{"formula": "Si₂CSn", "sg": "Fmm2", "case": "+3.6% biaxial strain in (001), no Poisson relaxation", "xc": "r2SCAN", "energy relative to the unstrained cell [meV/atom]": 34.74, "mean in-plane stress, positive in tension [GPa]": 7.730}
{"formula": "Zn₄SeS₂Te", "sg": "Cm", "case": "+2.4% strain applied along the [100] axis", "xc": "r2SCAN+D4", "energy relative to the unstrained cell [meV/atom]": 3.263, "uniaxial stress, positive in tension [GPa]": 1.970}
{"formula": "bct Si", "sg": "I4/mmm", "case": "+1.5% strain applied along the [001] axis", "xc": "SCC-DFTB (tight binding)", "energy relative to the unstrained cell [meV/atom]": 2.274, "uniaxial stress, positive in tension [GPa]": 2.240}
{"formula": "CuIn₃Sb₂Te₂", "sg": "P4̄m2", "case": "-3% strain applied along the [100] axis", "xc": "rev-vdW-DF2", "remark": "doubtful: the cell isn't fully relaxed", "energy relative to the unstrained cell [meV/atom]": 3.925, "uniaxial stress, positive in tension [GPa]": -1.357}
{"formula": "Si₃Se₄", "sg": "Pbam", "case": "+1.6% strain along the [010] axis, no transverse cell relaxation", "xc": "r2SCAN", "remark": "doubtful: a control may not isolate what it is meant to, or may not be quite as described", "energy relative to the unstrained cell [meV/atom]": 3.035, "uniaxial stress, positive in tension [GPa]": -0.312}
{"formula": "famatinite Cu3SbS4", "sg": "I-42m", "case": "-2% uniaxial strain along [100]", "xc": "HSE06", "energy relative to the unstrained cell [meV/atom]": 1.230, "uniaxial stress, positive in tension [GPa]": -0.983}
{"formula": "cristobalite-type BAsO₄", "sg": "I4̄", "case": "+2.4% biaxial strain in (110), no Poisson relaxation", "xc": "r2SCAN", "energy relative to the unstrained cell [meV/atom]": 5.328, "mean in-plane stress, positive in tension [GPa]": 3.546}
{"formula": "B₃As₂Sb", "sg": "I4̄m2", "case": "biaxially strained by +2% in the (001) plane", "xc": "PBEsol", "energy relative to the unstrained cell [meV/atom]": 9.571, "mean in-plane stress, positive in tension [GPa]": 5.002}